DFT results

DD-PBE0 on HSE06 geometries run on anatase TiO2, Y_{Ti} defect, charge 0, spin 1/2, about C2v symmetry, nucleus: Ti with 6 O at 1.82 to 2.14 Å, 2.14 Å from the atom with the most spin, mean of 2 alike (remark: a lower, rearranged state exists) finished: isotropic ⁴⁷Ti hyperfine coupling a = 2.55 MHz, axial ⁴⁷Ti hyperfine coupling b (A∥ = a + 2b) = -0.13 MHz, quadrupole coupling eQVzz/h of ⁴⁷Ti = 29.9 MHz, net spin on the atom (in its Voronoi cell) = -0.019 electrons